PBEsol on HSE06 geometries gives a technetium substitutional on hafnium in monoclinic hafnia (charge 0, spin 3/2, about C1 symmetry, nucleus: Hf with 7 O at 2.05 to 2.27 Å, 3.35 Å from the atom with the most spin) a spin density integrated over the atom's Voronoi cell of 0.010 electrons.